Simulation summary

r2SCAN gives CaCd<sub>2</sub>TeO<sub>6</sub> (R3) a hole effective mass (harmonic mean over directions) of 3.393 mₑ.

PBEsol gives CuAg<sub>3</sub>Zn<sub>2</sub>Si<sub>2</sub>S<sub>8</sub> (P1) a hole effective mass (harmonic mean over directions) of 0.706 mₑ and a formation energy referenced to the Pmn21 phases of Cu<sub>2</sub>ZnSiS<sub>4</sub> and Ag<sub>2</sub>ZnSiS<sub>4</sub> of 8.317 meV atom⁻¹.